Computed values

Task: estimate the DFT-r2SCAN result for VCo (Pm-3m).
Answer: d(log moment)/d(log volume) 0.53 and bulk modulus B 211 GPa

Task: estimate the DFT-r2SCAN result for Ti4AlBi2 (I4/mcm).
Answer: d(log moment)/d(log volume) 0.81 and bulk modulus B 82.8 GPa

Task: estimate the DFT-r2SCAN result for SrLa3Fe (Pm-3m).
Answer: d(log moment)/d(log volume) 1.68 and bulk modulus B 20.7 GPa

Q: What does DFT-r2SCAN give for La3ScAg4 (P4/mmm)?
A: The d(log moment)/d(log volume) is -4.92 and the bulk modulus B is 58.6 GPa.

Task: estimate the r2SCAN+U result for Co2O(PO4) (I41/amd).
Answer: d(log moment)/d(log volume) 0.33 and bulk modulus B 160 GPa

Task: estimate the DFT-r2SCAN result for CoInSb (F-43m).
Answer: d(log moment)/d(log volume) 13.3 and bulk modulus B 73.0 GPa

Task: estimate the DFT-r2SCAN result for CrRuIr2 (Pmm2).
Answer: d(log moment)/d(log volume) 2.97 and bulk modulus B 290 GPa

Q: What does DFT-r2SCAN give for La2MnIr3P4 (P-4m2)?
A: The d(log moment)/d(log volume) is 0.76 and the bulk modulus B is 153 GPa.